Relaxed structures from a DFT study of Y on Zn's site in Zn4SeS3 (P-43m)

They can include metastable forms and reference structures, such as a clean host or a free molecule. Learned potentials proposed many of the starting structures, and made any amorphous part.

A periodic cell (S18Se6YZn23, charge +1), relaxed in r2SCAN:
48
Lattice="-5.4591 -5.4591 5.4591 -5.4591 5.4591 5.4591 -5.4591 0 -10.9182" pbc="T T T"
Zn -6.936 1.378 -6.812
S -8.053 -2.57 -5.627
Se -5.428 0.027 -5.484
S -8.214 2.733 -5.44
Zn -9.517 1.381 -4.06
Y -9.455 -4.018 -4.016
Zn -6.792 -1.333 -4.04
S -10.893 2.735 -2.759
S -5.463 -2.726 -2.725
S -8.186 -0.002 -2.727
S -2.737 -0.019 -2.749
S -5.424 2.688 -2.72
S -11.071 -2.584 -2.602
Zn -12.255 1.381 -1.471
Zn -4.055 -1.399 -1.398
Zn -6.85 1.39 -1.394
Zn -6.788 -4.042 -1.329
Zn -9.503 -1.335 -1.338
Zn -9.527 3.969 -1.325
S -8.184 -2.723 -0.007
Se -10.932 0.026 0.036
Se -5.458 -0.013 -0.011
S -8.176 2.682 0.036
Zn -9.49 -4.061 1.394
Zn -12.245 -1.487 1.388
Zn -6.865 -1.381 1.392
Zn -9.509 1.392 1.441
Zn -4.074 1.408 1.361
Zn -6.858 4.043 1.407
S -5.478 -2.721 2.716
S -8.188 -0.011 2.739
S -2.729 0.028 2.685
S -5.46 2.702 2.715
S -13.498 -0.168 2.879
Zn -6.917 -4.028 4
Zn -9.52 -1.398 4.05
Zn -4.1 -1.331 3.972
Zn -4.046 4.011 4.008
Zn -6.866 1.397 4.054
S -8.195 -2.724 5.446
Se -5.563 5.369 5.355
Se -10.898 -0.028 5.488
Se -5.464 0.002 5.452
S -8.206 2.708 5.451
Zn -6.938 -1.331 6.822
Zn -9.54 1.412 6.861
Zn -6.911 4.011 6.869
S -8.22 0.028 8.197

A periodic cell (S18Se6YZn23, charge -1), relaxed in r2SCAN with forces of up to 0.11 eV/Å left:
48
Lattice="-5.4591 -5.4591 5.4591 -5.4591 5.4591 5.4591 -5.4591 0 -10.9182" pbc="T T T"
Zn -6.909 1.335 -6.793
S -8.001 -2.614 -5.724
S -8.208 2.738 -5.482
Se -10.903 0 -5.443
Se -5.483 -0.039 -5.413
Zn -9.5 1.447 -4.06
Zn -4.06 1.342 -4.027
Y -9.33 -3.971 -3.941
Zn -6.957 -1.54 -3.865
S -11.186 -2.637 -2.662
S -2.716 -0.031 -2.708
S -8.137 0.158 -2.734
S -10.903 2.736 -2.749
Zn -8.994 -1.879 -1.86
Zn -7.199 -3.695 -1.716
Zn -12.187 1.278 -1.461
Zn -4.01 -1.409 -1.358
Zn -6.829 1.476 -1.37
Zn -9.545 3.962 -1.28
Se -10.805 -0.117 -0.105
Se -5.467 -0.019 0
S -8.161 2.692 0.082
S -8.173 -2.715 0.234
Zn -12.164 -1.491 1.313
Zn -9.524 1.294 1.359
Zn -4.083 1.415 1.354
Zn -6.815 4.115 1.361
Zn -6.843 -1.368 1.486
S -2.748 0.028 2.681
S -10.749 2.718 2.722
S -5.467 2.723 2.704
S -10.846 -2.755 2.76
S -5.452 -2.729 2.766
S -13.497 -0.332 2.84
S -8.167 0.019 2.784
Zn -6.914 -4.032 4.034
Zn -4.076 -1.342 3.992
Zn -4.062 4.033 4.017
Zn -9.579 -1.314 4.092
Zn -6.851 1.42 4.077
S -8.237 -2.704 5.423
Se -11.027 0.108 5.374
Se -5.552 5.388 5.386
S -8.188 2.699 5.502
Zn -6.977 -1.341 6.814
Zn -9.612 1.374 6.817
Zn -6.887 4.028 6.884
S -8.253 0.032 8.171

A periodic cell (S18Se6YZn23, charge -3), relaxed in r2SCAN with forces of up to 0.13 eV/Å left:
48
Lattice="-5.4591 -5.4591 5.4591 -5.4591 5.4591 5.4591 -5.4591 0 -10.9182" pbc="T T T"
Zn -6.921 1.381 -6.926
S -7.944 -2.358 -5.619
Se -5.299 0.11 -5.602
S -8.185 2.634 -5.47
Y -9.247 -4.077 -4.08
Zn -6.678 -1.19 -4.075
Zn -9.556 1.439 -4.017
Zn -12.38 3.896 -3.952
S -11.187 -2.645 -2.815
S -8.122 0.073 -2.763
S -2.722 -0.076 -2.749
S -10.998 2.594 -2.657
S -5.392 2.63 -2.689
Zn -9.051 -1.962 -1.878
Zn -7.312 -3.688 -1.798
Zn -4.045 -1.426 -1.396
Zn -6.855 1.401 -1.361
Zn -9.546 3.865 -1.423
Zn -12.688 0.927 -0.874
Zn -14.405 -0.726 -0.756
Se -10.653 -0.204 -0.137
Se -0.268 -0.131 -0.004
Se -5.46 -0.04 0.023
S -8.181 2.667 0.049
S -8.077 -2.684 0.297
Zn -12.12 -1.549 1.242
Zn -9.432 -4.069 1.439
Zn -9.527 1.286 1.356
Zn -4.142 1.468 1.399
Zn -6.779 4.039 1.351
Zn -6.813 -1.346 1.583
S -2.778 0.018 2.642
S -10.825 2.768 2.635
S -5.448 2.783 2.73
S -5.421 -2.75 2.823
S -13.448 -0.442 2.799
S -8.19 0.039 2.826
Zn -6.933 -4.083 4.025
Zn -4.069 -1.289 4.032
Zn -6.834 1.512 4.028
Zn -9.635 -1.325 4.084
Se -11.114 0.111 5.309
S -8.29 -2.742 5.358
Se -5.487 0.041 5.436
S -8.259 2.695 5.474
Zn -7.019 -1.353 6.718
Zn -9.671 1.334 6.764
S -8.286 0.012 7.972

A periodic cell (S18Se6YZn23, charge -2, atomic moments summing to 0.6 μB), relaxed in r2SCAN with forces of up to 0.16 eV/Å left:
48
Lattice="-5.4591 -5.4591 5.4591 -5.4591 5.4591 5.4591 -5.4591 0 -10.9182" pbc="T T T"
Zn -6.86 1.308 -6.805
S -7.954 -2.657 -5.868
Se -10.871 -0.024 -5.458
S -8.196 2.715 -5.528
Se -5.529 -0.089 -5.37
Zn -9.473 1.453 -4.08
Zn -12.317 4.049 -4.05
Zn -4.085 1.319 -4.049
Y -9.232 -3.899 -3.92
Zn -7.204 -1.654 -3.758
S -10.877 2.744 -2.788
S -11.166 -2.646 -2.659
S -2.728 -0.023 -2.685
S -8.146 0.262 -2.669
Zn -9.009 -1.859 -1.863
Zn -7.262 -3.75 -1.653
Zn -12.166 1.249 -1.537
Zn -4.038 -1.426 -1.366
Zn -6.829 1.541 -1.339
Zn -9.553 4.003 -1.297
Se -10.796 -0.103 -0.103
Se -5.478 -0.011 0.007
S -8.184 2.728 0.11
S -8.19 -2.691 0.273
Zn -12.161 -1.52 1.279
Zn -9.561 1.332 1.386
Zn -4.082 1.421 1.353
Zn -6.839 4.125 1.391
Zn -6.867 -1.345 1.514
S -5.462 -2.723 2.749
S -2.738 0.038 2.654
S -5.462 2.737 2.711
S -10.829 -2.751 2.759
S -13.458 -0.395 2.812
S -8.175 0.052 2.808
S -10.802 2.709 2.758
Zn -6.885 -4.05 4.043
Zn -4.037 -1.373 3.964
Zn -9.579 -1.31 4.087
Zn -6.829 1.423 4.101
S -8.233 -2.712 5.408
Se -11.034 0.097 5.391
Se -5.503 5.417 5.397
S -8.178 2.715 5.504
Zn -6.94 -1.383 6.801
Zn -9.606 1.385 6.814
S -8.244 0.003 8.111
Zn -9.505 -1.406 9.474

A periodic cell (S18Se6YZn23, atomic moments summing to 0.5 μB), relaxed in r2SCAN with forces of up to 0.15 eV/Å left:
48
Lattice="-5.4591 -5.4591 5.4591 -5.4591 5.4591 5.4591 -5.4591 0 -10.9182" pbc="T T T"
Zn -6.949 1.345 -6.799
S -8.014 -2.568 -5.712
Se -5.452 -0.001 -5.456
S -8.226 2.725 -5.455
Zn -9.518 1.401 -4.06
Zn -6.85 -1.412 -3.986
Y -9.284 -3.862 -3.842
S -10.906 2.721 -2.76
S -2.705 -0.019 -2.727
S -8.177 0.051 -2.734
S -5.409 2.68 -2.72
S -11.191 -2.582 -2.604
Zn -6.945 -3.948 -1.474
Zn -9.426 -1.47 -1.457
Zn -12.247 1.333 -1.485
Zn -4.025 -1.398 -1.388
Zn -6.853 1.417 -1.394
Zn -9.555 3.938 -1.304
Se -10.885 -0.029 -0.025
Se -5.466 -0.018 -0.009
Se -0.026 -0.013 -0.01
S -8.19 -2.721 0.083
S -8.169 2.679 0.058
Zn -12.218 -1.515 1.346
Zn -9.493 -4.098 1.416
Zn -6.874 -1.372 1.428
Zn -9.509 1.354 1.414
Zn -4.086 1.419 1.358
Zn -6.836 4.078 1.376
S -5.484 -2.723 2.723
S -2.746 0.028 2.673
S -10.844 2.732 2.728
S -5.463 2.729 2.715
S -8.187 0.001 2.766
S -13.495 -0.306 2.875
Zn -6.874 -4.055 4.049
Zn -4.1 -1.343 3.959
Zn -4.08 4.05 4.048
Zn -9.555 -1.372 4.062
Zn -6.855 1.411 4.06
S -8.219 -2.723 5.424
Se -10.959 0.052 5.42
Se -5.46 -0.013 5.455
S -8.185 2.718 5.469
Zn -6.985 -1.329 6.804
Zn -9.568 1.418 6.835
Zn -6.873 4.045 6.861
S -8.257 0.032 8.179

A periodic cell (S18Se6YZn23, charge -1), relaxed in r2SCAN:
48
Lattice="-5.4591 -5.4591 5.4591 -5.4591 5.4591 5.4591 -5.4591 0 -10.9182" pbc="T T T"
Zn -6.947 1.342 -6.846
S -7.996 -2.601 -5.672
Se -5.409 0.027 -5.513
S -8.244 2.696 -5.496
Zn -9.523 1.398 -4.061
Zn -6.795 -1.369 -4.026
Zn -4.04 1.345 -3.989
Y -9.353 -3.98 -3.915
S -8.154 0.064 -2.769
S -10.935 2.69 -2.752
S -11.235 -2.631 -2.697
S -2.743 -0.069 -2.69
S -5.438 2.658 -2.698
Zn -9.042 -1.933 -1.804
Zn -7.294 -3.705 -1.707
Zn -4.073 -1.444 -1.371
Zn -12.226 1.262 -1.438
Zn -6.88 1.406 -1.378
Zn -9.537 3.915 -1.339
Se -10.815 -0.141 -0.117
Se -5.497 -0.044 0.019
S -8.199 2.655 0.068
S -8.167 -2.7 0.311
Zn -12.18 -1.539 1.276
Zn -9.578 1.287 1.374
Zn -4.114 1.399 1.363
Zn -6.86 4.088 1.353
Zn -6.859 -1.357 1.561
S -2.784 -0.002 2.682
S -10.848 2.722 2.694
S -5.502 2.712 2.702
S -5.466 -2.752 2.8
S -13.504 -0.385 2.789
S -8.22 0.03 2.812
Zn -4.089 -1.366 4.022
Zn -4.098 4.018 4.018
Zn -6.942 -4.06 4.051
Zn -9.641 -1.336 4.082
Zn -6.894 1.432 4.086
S -8.289 -2.719 5.415
Se -11.086 0.097 5.365
Se -5.578 5.364 5.408
Se -5.487 -0.008 5.462
S -8.245 2.689 5.509
Zn -7.026 -1.346 6.794
Zn -9.661 1.348 6.822
Zn -6.923 3.997 6.89
S -8.289 0.022 8.176

A periodic cell (S18Se6YZn23, charge -1), relaxed in r2SCAN with forces of up to 0.13 eV/Å left:
48
Lattice="-5.4591 -5.4591 5.4591 -5.4591 5.4591 5.4591 -5.4591 0 -10.9182" pbc="T T T"
Zn -6.89 -1.403 -9.471
Zn -6.898 1.342 -6.747
S -8.01 -2.611 -5.72
S -8.198 2.771 -5.461
Se -5.526 -0.056 -5.355
Se -10.89 0.014 -5.429
Zn -9.508 1.485 -4.053
Zn -4.079 1.346 -4.028
Y -9.351 -3.947 -3.927
Zn -7.093 -1.643 -3.725
S -2.711 0.005 -2.698
S -8.157 0.211 -2.71
S -10.901 2.771 -2.729
S -11.181 -2.615 -2.618
Zn -9.051 -1.789 -1.788
Zn -7.195 -3.651 -1.72
Zn -12.173 1.301 -1.452
Zn -3.99 -1.388 -1.354
Zn -6.826 1.501 -1.355
Zn -9.56 4.006 -1.243
Se -10.794 -0.094 -0.084
Se -5.459 -0.004 0.002
S -8.155 2.721 0.097
S -8.178 -2.711 0.226
Zn -12.161 -1.459 1.343
Zn -9.504 1.314 1.38
Zn -4.078 1.425 1.368
Zn -6.811 4.137 1.387
Zn -6.838 -1.357 1.48
S -2.742 0.055 2.706
S -10.722 2.729 2.746
S -5.454 2.74 2.721
S -10.839 -2.732 2.775
S -5.448 -2.714 2.763
S -8.148 0.03 2.796
S -13.503 -0.291 2.867
Zn -6.902 -4.012 4.046
Zn -4.071 -1.33 3.997
Zn -9.568 -1.296 4.105
Zn -6.841 1.438 4.096
S -8.225 -2.688 5.444
Se -11.019 0.115 5.389
Se -5.545 5.403 5.397
S -8.179 2.72 5.52
Zn -6.96 -1.323 6.831
Zn -9.601 1.381 6.825
S -8.236 0.051 8.182
Zn -9.506 -1.402 9.487

A periodic cell (S18Se6YZn23, charge -2, atomic moments summing to 0.5 μB), relaxed in r2SCAN with forces of up to 0.17 eV/Å left:
48
Lattice="-5.4591 -5.4591 5.4591 -5.4591 5.4591 5.4591 -5.4591 0 -10.9182" pbc="T T T"
Zn -6.906 1.365 -6.925
S -7.965 -2.461 -5.677
Se -5.355 0.065 -5.557
S -8.166 2.648 -5.476
Y -9.219 -4.136 -4.063
Zn -9.52 1.403 -4.055
Zn -6.731 -1.284 -4.05
S -11.147 -2.679 -2.801
S -8.142 0.055 -2.759
S -2.731 -0.059 -2.725
S -5.392 2.634 -2.686
S -10.947 2.654 -2.718
Zn -9 -2.018 -1.924
Zn -7.263 -3.743 -1.742
Zn -4.044 -1.423 -1.376
Zn -6.857 1.395 -1.365
Zn -12.332 1.231 -1.325
Zn -9.529 3.875 -1.339
Zn -14.534 -0.868 -0.909
Se -10.782 -0.147 -0.116
Se -0.262 -0.08 -0.008
Se -5.463 -0.03 0.032
S -8.171 2.645 0.083
S -8.142 -2.663 0.271
Zn -12.135 -1.559 1.282
Zn -9.451 -4.083 1.437
Zn -9.558 1.279 1.375
Zn -4.153 1.478 1.413
Zn -6.789 4.049 1.392
Zn -6.847 -1.339 1.554
S -2.798 0.017 2.669
S -10.821 2.753 2.672
S -5.462 -2.748 2.803
S -13.449 -0.464 2.839
S -8.201 0.041 2.825
S -5.422 2.812 2.775
Zn -6.97 -4.043 4.04
Zn -4.105 -1.317 4.024
Zn -6.832 1.501 4.027
Zn -9.641 -1.314 4.089
S -8.301 -2.702 5.404
Se -11.104 0.112 5.351
Se -5.495 0.025 5.454
S -8.244 2.685 5.49
Zn -6.989 -1.371 6.773
Zn -9.675 1.361 6.787
Zn -6.952 3.955 6.939
S -8.24 0.063 8.067

A periodic cell (S36Se12YZn47, charge +1), relaxed in r2SCAN with forces of up to 0.13 eV/Å left:
96
Lattice="5.4591 10.9182 5.4591 5.4591 5.4591 -10.9182 -5.4591 10.9182 -5.4591" pbc="T T T"
S 2.738 21.836 -13.637
Zn 1.38 14.885 -12.245
Se 0.002 10.918 -10.918
S 2.761 13.616 -10.889
Se 0.009 16.378 -10.919
S 2.737 19.11 -10.913
Se 5.468 21.842 -10.907
Zn 3.963 9.589 -9.538
Zn 1.403 12.314 -9.52
Zn -1.404 14.97 -9.538
Zn 4.07 14.975 -9.498
Zn 1.408 17.776 -9.508
Zn 4.067 20.455 -9.506
S 2.695 10.947 -8.158
S 5.466 13.638 -8.182
S 0.031 13.67 -8.224
S 2.744 16.385 -8.19
S 8.18 16.368 -8.195
S 5.458 19.11 -8.192
S 2.723 21.838 -8.187
S 5.452 24.55 -8.179
S 5.288 8.333 -8.035
Zn 1.379 9.511 -6.863
Zn -1.32 12.288 -6.949
Zn 1.414 14.989 -6.866
Zn 6.849 14.976 -6.857
Zn 4.07 17.783 -6.856
Zn 9.472 17.805 -6.903
Zn 1.389 20.437 -6.867
Zn 6.844 20.439 -6.871
Zn 3.97 6.826 -6.779
Zn 6.874 9.59 -6.777
Zn 4.054 12.336 -6.847
Zn 4.044 23.218 -6.847
S -2.576 13.795 -5.631
Se -0.002 5.458 -5.456
S 8.177 13.638 -5.456
S 2.716 13.652 -5.456
Se 0.037 16.415 -5.477
Se 5.457 16.377 -5.457
S 2.734 19.117 -5.473
S 8.176 19.11 -5.463
S 2.693 8.209 -5.43
Se -0.003 10.918 -5.45
Se 5.44 10.955 -5.421
Zn 1.395 6.854 -4.057
Zn -1.329 9.426 -4.078
Zn 1.409 12.315 -4.051
Zn 4.051 14.978 -4.069
Zn 1.427 17.792 -4.063
Zn 6.85 17.774 -4.057
Zn 4.062 20.428 -4.08
Zn 4.049 9.528 -4.047
Zn 6.853 12.334 -4.031
Y -3.997 12.399 -3.998
Zn 9.472 14.931 -4.021
Zn -1.319 15.049 -4.043
S 2.757 5.489 -2.764
S -2.726 5.454 -2.725
S 0.027 8.156 -2.697
S 5.46 8.194 -2.741
S 2.728 10.925 -2.716
S 0.004 13.651 -2.722
S 5.444 13.658 -2.723
S 2.73 16.378 -2.735
S 8.172 16.373 -2.723
S 0.003 19.099 -2.741
S 5.454 19.104 -2.735
S 2.737 21.833 -2.744
S -2.588 10.756 -2.587
Zn 1.379 4.131 -1.495
Zn -1.395 6.833 -1.393
Zn 4.069 6.878 -1.405
Zn 1.418 9.516 -1.39
Zn 4.061 12.323 -1.388
Zn 1.409 14.995 -1.392
Zn 6.837 14.968 -1.395
Zn -1.38 17.783 -1.38
Zn 4.068 17.758 -1.413
Zn 1.438 20.391 -1.445
Zn -1.321 12.329 -1.321
Se 0.008 5.443 0.01
S 2.734 8.18 0.007
Se 0.038 10.898 0.039
Se 5.46 10.917 0
S 8.181 13.645 -0.002
S 2.725 13.652 0
S 2.737 19.091 -0.005
Zn 1.406 6.856 1.407
Zn 4.059 9.518 1.39
Zn 1.412 12.328 1.413
Zn 6.859 12.315 1.395
Zn 4.046 14.98 1.385
Zn 1.411 17.773 1.412
S 5.453 13.651 2.719
Se 5.371 10.823 5.373

A periodic cell (S36Se12YZn47, charge -1), relaxed in r2SCAN:
96
Lattice="5.4591 10.9182 5.4591 5.4591 5.4591 -10.9182 -5.4591 10.9182 -5.4591" pbc="T T T"
Zn 1.938 19.943 -12.752
Zn 3.729 18.128 -12.619
Zn 4.073 23.283 -12.282
Zn 1.378 14.857 -12.244
Se 0.008 10.914 -10.911
S 2.763 13.603 -10.878
Se 0.025 16.377 -10.919
Se 5.462 21.829 -10.909
S 2.743 19.124 -10.662
Zn 4.099 15.043 -9.56
Zn 6.784 17.722 -9.588
Zn 3.961 9.566 -9.54
Zn 1.422 12.306 -9.506
Zn 6.846 12.367 -9.517
Zn -1.383 14.981 -9.526
Zn 1.387 17.763 -9.433
Zn 4.08 20.478 -9.421
S 2.708 10.939 -8.161
S 0.048 13.663 -8.225
S 5.43 13.663 -8.202
S 2.726 16.34 -8.158
S 8.146 16.362 -8.227
S 5.487 19.09 -8.173
S 2.7 21.869 -8.157
S 5.436 24.529 -8.176
S 5.189 8.275 -8.085
Zn -1.302 12.27 -6.966
Zn 1.404 9.504 -6.864
Zn 6.846 14.955 -6.874
Zn 4.053 17.766 -6.878
Zn 9.468 17.752 -6.902
Zn 1.387 20.422 -6.872
Zn 6.851 20.425 -6.868
Zn 3.966 6.821 -6.782
Zn 4.143 12.257 -6.81
Zn 1.399 14.98 -6.808
Zn 4.029 23.22 -6.833
S -2.579 13.761 -5.719
Se 5.575 10.789 -5.578
Se 0.007 10.904 -5.453
S 2.76 13.617 -5.483
Se 10.834 16.289 -5.523
Se 5.448 16.358 -5.466
S 2.719 19.087 -5.471
S 8.171 19.088 -5.476
S 2.721 2.728 -5.434
S 2.7 8.202 -5.422
S 8.153 13.64 -5.436
Se -0.047 16.317 -5.407
Zn 1.42 6.845 -4.054
Zn -1.31 9.364 -4.111
Zn 4.136 9.561 -4.112
Zn 6.777 12.243 -4.118
Zn 1.475 12.287 -4.069
Zn 4.049 14.95 -4.068
Zn 1.378 17.738 -4.088
Zn 6.855 17.742 -4.071
Zn 4.061 20.404 -4.087
Zn 9.473 14.932 -4.029
Y -3.899 12.427 -3.927
Zn -1.503 14.86 -3.876
S 2.762 5.479 -2.754
S 0.013 19.103 -2.75
S -2.72 5.455 -2.72
S 0.05 8.131 -2.704
S 5.423 8.178 -2.698
S 2.757 10.878 -2.737
S 0.16 13.649 -2.749
S 5.447 13.623 -2.736
S 8.161 16.345 -2.709
S 2.744 16.375 -2.743
S 5.472 19.096 -2.744
S 2.741 21.809 -2.75
S -2.604 10.594 -2.643
Zn 1.377 4.116 -1.498
Zn -1.378 6.843 -1.382
Zn 1.355 9.582 -1.369
Zn 4.036 12.306 -1.413
Zn 6.829 14.938 -1.396
Zn 1.446 14.979 -1.38
Zn 4.08 17.748 -1.434
Zn 1.409 20.405 -1.43
Zn 4.071 6.847 -1.344
Se -0.121 11.02 -0.126
Se 0.018 5.434 0.016
S 2.704 8.21 -0.019
Se 5.446 10.909 -0.004
S 2.732 13.627 0.017
Se 5.461 16.367 0.006
S 2.735 19.062 -0.037
Zn 4.041 9.502 1.391
Zn 6.848 12.291 1.396
Zn 4.041 14.964 1.389
Zn 1.403 17.76 1.403
S 2.753 5.608 2.73
S 5.442 13.631 2.72

A periodic cell (S36Se12YZn47, atomic moments summing to 0.5 μB), relaxed in r2SCAN:
96
Lattice="5.4591 10.9182 5.4591 5.4591 5.4591 -10.9182 -5.4591 10.9182 -5.4591" pbc="T T T"
Zn 3.975 17.891 -12.394
Zn 1.366 14.856 -12.245
S 2.753 13.596 -10.887
Se 0.007 16.38 -10.932
Se 5.451 21.844 -10.924
S 2.724 19.117 -10.837
Zn 3.945 9.581 -9.555
Zn 1.395 12.295 -9.532
Zn 6.855 12.348 -9.521
Zn -1.402 14.975 -9.541
Zn 4.07 15.003 -9.538
Zn 1.394 17.775 -9.486
Zn 4.061 20.46 -9.491
Zn 6.855 23.225 -9.52
S 2.687 10.943 -8.171
S 0.032 13.66 -8.243
S 5.445 13.656 -8.2
S 2.723 16.364 -8.19
S 5.459 19.105 -8.197
S 2.704 21.85 -8.191
S 5.436 24.545 -8.194
S 5.187 8.32 -8.049
Zn -1.322 12.282 -6.969
Zn 1.38 9.514 -6.863
Zn 6.946 9.46 -6.909
Zn 4.078 12.304 -6.856
Zn 1.391 14.974 -6.859
Zn 6.848 14.975 -6.875
Zn 4.046 17.777 -6.883
Zn 1.384 20.434 -6.875
Zn 6.843 20.429 -6.878
Zn 4.029 23.227 -6.865
Zn 3.94 6.817 -6.782
S -2.57 13.797 -5.71
Se -0.012 10.918 -5.453
Se 5.485 10.888 -5.49
S 2.733 13.639 -5.478
S 8.168 13.655 -5.457
Se -0.001 16.376 -5.452
Se 5.443 16.374 -5.477
Se 10.9 16.364 -5.473
S 2.724 19.109 -5.483
S 8.163 19.098 -5.479
Se 5.448 21.831 -5.476
S 2.675 8.2 -5.428
Zn 1.385 6.836 -4.068
Zn -1.326 9.393 -4.098
Zn 4.067 9.521 -4.077
Zn 1.428 12.316 -4.063
Zn 6.823 12.309 -4.079
Zn 4.044 14.972 -4.075
Zn 9.495 14.966 -4.062
Zn 1.401 17.782 -4.083
Zn 6.829 17.768 -4.076
Zn 4.048 20.425 -4.083
Zn -1.401 14.978 -3.995
Y -3.849 12.528 -3.852
S 2.749 5.486 -2.772
S 2.722 21.829 -2.754
S 0.03 8.134 -2.707
S 5.439 8.185 -2.728
S 2.731 10.907 -2.739
S 5.437 13.643 -2.742
S 0.066 13.662 -2.74
S 2.728 16.385 -2.75
S 8.158 16.365 -2.738
S 0.003 19.115 -2.748
S 5.452 19.11 -2.742
S -2.599 10.64 -2.604
Zn 1.373 4.123 -1.506
Zn -1.397 6.824 -1.396
Zn 4.056 6.857 -1.385
Zn 1.382 9.542 -1.395
Zn 4.036 12.318 -1.413
Zn 1.42 15 -1.395
Zn 6.833 14.961 -1.413
Zn -1.396 17.816 -1.395
Zn 4.053 17.767 -1.429
Zn 1.394 20.427 -1.421
Se 0.01 5.435 0.01
S 2.716 8.199 -0.012
Se 5.442 10.917 -0.014
Se -0.045 10.961 -0.049
S 2.721 13.646 -0.002
S 8.175 13.651 -0.005
Se 5.443 16.37 -0.013
S 2.721 19.084 -0.025
Zn 4.045 9.517 1.389
Zn 1.367 12.306 1.366
Zn 6.841 12.31 1.378
Zn 4.042 14.969 1.385
S 2.734 5.52 2.726
S 2.708 10.92 2.708
S 5.442 13.642 2.712
S 2.726 16.369 2.725
Zn 4.034 12.31 4.035

A periodic cell (S18Se6YZn23, charge -1), relaxed in r2SCAN with forces of up to 0.21 eV/Å left:
48
Lattice="-5.4591 -5.4591 5.4591 -5.4591 5.4591 5.4591 -5.4591 0 -10.9182" pbc="T T T"
Zn -6.923 1.351 -6.838
S -7.98 -2.587 -5.694
Se -5.394 0.022 -5.505
S -8.222 2.704 -5.489
Zn -9.508 1.405 -4.058
Zn -6.794 -1.379 -4.017
Y -9.316 -3.976 -3.927
S -8.127 0.087 -2.762
S -10.921 2.698 -2.752
S -11.203 -2.628 -2.693
S -2.721 -0.061 -2.694
S -5.419 2.668 -2.707
Zn -8.979 -1.939 -1.846
Zn -7.237 -3.723 -1.692
Zn -4.043 -1.437 -1.368
Zn -12.209 1.268 -1.439
Zn -6.852 1.426 -1.369
Zn -9.522 3.917 -1.334
Se -10.797 -0.133 -0.119
Se -5.472 -0.036 0.014
S -8.183 2.663 0.076
S -8.15 -2.689 0.294
Zn -12.159 -1.521 1.277
Zn -9.563 1.285 1.374
Zn -4.09 1.411 1.357
Zn -6.838 4.093 1.356
Zn -9.478 -4.105 1.463
Zn -6.832 -1.356 1.548
S -2.764 0.01 2.683
S -10.816 2.732 2.695
S -5.476 2.722 2.702
S -5.45 -2.75 2.803
S -13.482 -0.377 2.803
S -8.201 0.024 2.805
Zn -4.081 -1.349 4.018
Zn -4.074 4.022 4.022
Zn -6.926 -4.056 4.056
Zn -9.622 -1.337 4.078
Zn -6.869 1.43 4.073
S -8.263 -2.706 5.416
Se -11.059 0.101 5.367
Se -5.564 5.364 5.398
Se -5.472 0 5.467
S -8.216 2.688 5.504
Zn -7.002 -1.34 6.807
Zn -9.639 1.359 6.823
Zn -6.909 4.003 6.891
S -8.273 0.029 8.178

A periodic cell (S36Se12YZn47, charge -1), relaxed in r2SCAN:
96
Lattice="5.4591 10.9182 5.4591 5.4591 5.4591 -10.9182 -5.4591 10.9182 -5.4591" pbc="T T T"
Zn 1.934 19.903 -12.72
Zn 3.686 18.121 -12.612
Zn 4.081 23.243 -12.286
Zn 1.386 14.837 -12.24
Se 0.015 10.909 -10.903
Se 5.473 10.883 -10.898
S -2.73 13.647 -10.878
S 2.769 13.584 -10.873
Se 0.039 16.366 -10.914
Se 5.456 21.798 -10.897
S 2.746 19.119 -10.609
Zn 4.127 15.021 -9.572
Zn 6.783 17.713 -9.585
Zn 3.955 9.553 -9.542
Zn 1.427 12.297 -9.497
Zn 6.864 12.328 -9.5
Zn -1.365 14.981 -9.515
Zn 6.85 23.199 -9.521
Zn 1.39 17.748 -9.411
Zn 4.083 20.459 -9.379
S 2.71 10.926 -8.154
S 5.446 13.64 -8.199
S 0.052 13.651 -8.212
S 2.752 16.319 -8.166
S 8.143 16.346 -8.224
S 8.189 21.813 -8.181
S 5.438 24.518 -8.174
S 5.174 8.264 -8.09
S 5.497 19.068 -8.15
S 2.708 21.865 -8.127
Zn 1.412 9.487 -6.851
Zn -1.309 12.262 -6.95
Zn 6.857 14.932 -6.862
Zn 4.065 17.737 -6.861
Zn 9.461 17.737 -6.902
Zn 1.389 20.41 -6.859
Zn 6.853 20.412 -6.851
Zn 3.975 6.804 -6.781
Zn 4.149 12.243 -6.808
Zn 1.442 14.949 -6.827
Zn 4.038 23.228 -6.816
S -2.564 13.764 -5.685
Se 5.589 10.779 -5.578
S 2.769 13.598 -5.467
Se 5.455 16.33 -5.452
Se 10.835 16.284 -5.519
Se 0.013 16.363 -5.473
S 2.737 19.081 -5.466
S 8.168 19.07 -5.471
S 2.707 8.181 -5.415
Se 0.006 10.887 -5.449
S 8.168 13.613 -5.437
Zn 1.413 6.829 -4.057
Zn -1.313 9.339 -4.116
Zn 4.137 9.558 -4.117
Zn 6.793 12.222 -4.104
Zn 1.461 12.283 -4.056
Zn 1.404 17.742 -4.075
Zn 6.852 17.732 -4.064
Zn 4.072 20.4 -4.081
Zn 4.063 14.922 -4.045
Zn 9.476 14.922 -4.03
Zn -1.373 14.971 -3.995
Y -3.893 12.414 -3.9
S 0.124 13.657 -2.763
S 2.755 5.466 -2.748
S 0.05 8.113 -2.699
S 5.421 8.179 -2.696
S -2.603 10.555 -2.65
S 2.757 10.873 -2.732
S 5.459 13.595 -2.72
S 8.16 16.331 -2.706
S 2.745 16.357 -2.74
S 0.013 19.082 -2.746
S 5.474 19.085 -2.734
S 2.741 21.799 -2.74
Zn 1.379 4.1 -1.476
Zn -1.388 6.819 -1.391
Zn 4.045 6.866 -1.364
Zn 1.352 9.575 -1.365
Zn 4.05 12.279 -1.394
Zn 6.832 14.927 -1.386
Zn 1.438 14.961 -1.379
Zn 4.078 17.733 -1.428
Zn 1.403 20.394 -1.425
Se -0.125 11.026 -0.135
S 2.698 8.199 -0.006
Se 5.458 10.895 0.018
S 2.734 13.612 0.017
Se 5.455 16.35 0.009
S 2.728 19.041 -0.039
Zn 4.043 9.489 1.398
Zn 6.856 12.293 1.41
Zn 4.042 14.947 1.397
S 2.781 5.541 2.714
S 5.444 13.621 2.734
